With PW91, we obtain for hexagonal BaSe₃Zr (remark: doubtful: it includes the strain energy of another functional's geometry) a ΔE_f of -1.64 eV/atom.